SnZrSe4, 2D sheet by PBEsol => mean NN distance 2.684 angstrom, distance between the outermost atomic planes 3.197 angstrom, lattice parameter a 3.721 angstrom, lattice constant b 6.679 angstrom, ⟨dNN⟩ (Zr site, 6-fold coordination) 2.689 angstrom
ZrSeTe, sheet, +2% uniaxial strain in its plane, at right angles to a shortest lattice vector, other dimensions held by PBEsol => mean NN distance 2.737 angstrom, distance between the outermost atomic planes 3.343 angstrom, min. Te–1NN distance 2.900 angstrom, distance from Te to its farthest first-shell neighbor 2.907 angstrom
ordered Ga2Se0.5Te2.5 [Cm], cell parameters taken from Sb4SeTe5 by rev-vdW-DF2 => mean NN distance 2.710 angstrom, ⟨dNN⟩ (Ga site, 5-fold coordination) 2.880 angstrom
Ga2AsBi [P3m1], +2% uniaxial strain along [1-100], other dimensions held by PBE => mean NN distance 2.594 angstrom, min. Ga–1NN distance 2.524 angstrom, distance from Ga to its farthest first-shell neighbor 2.795 angstrom
AlLaO3 [Pm-3m], cell parameters taken from LaCrO3 by PBEsol => mean NN distance 2.085 angstrom, ⟨dNN⟩ (Al site, 6-fold coordination) 1.925 angstrom
LaAu3 [P4/mmm] by PBE (remark: doubtful: the k-mesh, or the interpolation on it, may be too coarse) => mean NN distance 3.156 angstrom, lattice parameter a 4.463 angstrom, unit-cell parameter c 4.607 angstrom
RuSrO3 [Pm-3m], cell parameters taken from SrFeO3 by PBEsol => mean NN distance 2.053 angstrom, ⟨dNN⟩ (Ru site, 6-fold coordination) 1.896 angstrom
CuAu2Co [C2/m], +2% biaxial (100) strain at constant perpendicular cell length by PBEsol => mean NN distance 2.676 angstrom, min. Cu–1NN distance 2.675 angstrom, distance from Cu to its farthest first-shell neighbor 2.862 angstrom
GaAgSSe [Cm], cell parameters taken from InGaSSe by PBE+D3(BJ) => mean NN distance 2.419 angstrom, ⟨dNN⟩ (Ag site, 4-fold coordination) 2.673 angstrom
rock salt HfC [Fm-3m], -2.4% biaxial (001) strain at constant perpendicular cell length by PBE => mean NN distance 2.268 angstrom, min. Hf–1NN distance 2.268 angstrom, distance from Hf to its farthest first-shell neighbor 2.324 angstrom
Zn5Hg2S6Se [R3m], -2.25% biaxial (0001) strain at constant perpendicular cell length by PBE => mean NN distance 2.368 angstrom, min. Hg–1NN distance 2.501 angstrom, distance from Hg to its farthest first-shell neighbor 2.623 angstrom
AlGaNP [P3m1], under +3% shear between [11-20] and [1-100] by PBE => mean NN distance 2.073 angstrom, min. Al–1NN distance 2.040 angstrom, distance from Al to its farthest first-shell neighbor 2.093 angstrom